DFT results

When K3AlGa2Sb3H3 (space group Cm) is calculated with r²SCANh, the theoretical VBM–CBM gap is 2.06 eV.
When SrBi2O4 (space group C2/m) (-1% uniaxial strain along [001]) is calculated with HSE06+D3(BJ), the theoretical VBM–CBM gap is 3.70 eV.
We ran HISS on LaYAg2 (space group Amm2) and found that its theoretical VBM–CBM gap is 0.00 eV.
We ran HSE06 on HfTi2GeO8 (space group Immm) and found that its theoretical VBM–CBM gap is 3.44 eV.
When HfTaMo2C4 (space group Cmmm) is calculated with LDA, the theoretical VBM–CBM gap is 0.00 eV.
We ran vdW-DF-cx on NaLiCdO2 (space group P3m1) and found that its theoretical VBM–CBM gap is 0.98 eV.
We ran PBEsol on lutetium titanate (Lu2Ti2O7) (space group C2/m) and found that its theoretical VBM–CBM gap is 3.66 eV.
We ran r²SCAN+rVV10 on TiCo2Ga (space group I4/mmm) and found that its theoretical VBM–CBM gap is 0.00 eV.
We ran revTPSS on TiCuAl2 (space group P4/mmm) and found that its theoretical VBM–CBM gap is 0.00 eV.
We ran M08-HX on KCP (space group Cc) and found that its theoretical VBM–CBM gap is 6.27 eV.
We ran HSEsol+SOC on full-Heusler TiRu2Al and found that its theoretical VBM–CBM gap is 0.00 eV.
We ran r²SCAN+rVV10 on In4S3SeTe2 (space group R3m) and found that its theoretical VBM–CBM gap is 0.00 eV.
We ran TPSS on SrPtGeSi2 (space group Fmm2) and found that its theoretical VBM–CBM gap is 0.00 eV.
When PdAu5 (space group Cmmm) is calculated with HSE06, the theoretical VBM–CBM gap is 0.00 eV.
We ran DD-PBE0+SOC on Sr2In2O5 (space group P4/mmm) and found that its theoretical VBM–CBM gap is 2.19 eV.
We ran AM05 on iron arsenic sulfide (FeAsS) (space group P21/c) (remark: doubtful: the k-points may have missed a band edge, or a crossing of bands) and found that its theoretical VBM–CBM gap is 0.67 eV. As measured, it has a band gap of 0.78 eV.
We ran HSE06 on Sr2Mg3O5 (space group Immm) (+0.8% uniaxial strain along [001]) and found that its theoretical VBM–CBM gap is 3.32 eV.
When NaBeAs (space group P-6m2) is calculated with HSE06, the theoretical VBM–CBM gap is 1.05 eV.
We ran PBEsol on HfPt2 (space group Fmmm) and found that its theoretical VBM–CBM gap is 0.00 eV.
We ran MS0 on LiTaOsGe (space group F-43m) and found that its theoretical VBM–CBM gap is 0.55 eV.
We ran r²SCAN0 on Cd4HgSe5 (space group I-4) and found that its theoretical VBM–CBM gap is 1.98 eV.
When Mg2HgZnSe4 (space group I-42m) is calculated with HSE06, the theoretical VBM–CBM gap is 2.09 eV.
When Ag2HgSiSTe3 (space group Cm) is calculated with HSE06, the theoretical VBM–CBM gap is 1.12 eV.
When BaCdCu2Zn (space group I-4m2) (on the lattice of BaCdAu2Zn) is calculated with HSE06, the theoretical VBM–CBM gap is 0.00 eV.
When B5P2AsBi2 (space group C2) is calculated with DD-RSH-CAM+SOC, the theoretical VBM–CBM gap is 1.29 eV.
When Cs2Cu2Cl2IBr (space group Amm2) (+3% uniaxial strain along [001]) is calculated with HSE06, the theoretical VBM–CBM gap is 3.26 eV.
When LaNiCuGa (space group R3m) is calculated with vdW-DF2, the theoretical VBM–CBM gap is 0.00 eV.
We ran revM06 on PbH2CdO2Cl2 (space group P3m1) and found that its theoretical VBM–CBM gap is 5.04 eV.
We ran HSE12 on hafnium disulfide (HfS2) (space group C2/m) and found that its theoretical VBM–CBM gap is 2.20 eV. When HfS2 (P-3m1) is measured, the band gap is 1.96 eV (indirect).
When SrIn2P2 (space group R-3m) is calculated with LDA, the theoretical VBM–CBM gap is 0.25 eV.
When TiTa2W3 (space group P-3m1) is calculated with HSE06, the theoretical VBM–CBM gap is 0.00 eV.
When Sr2CuGe (space group R3m) is calculated with HSE06, the theoretical VBM–CBM gap is 0.00 eV.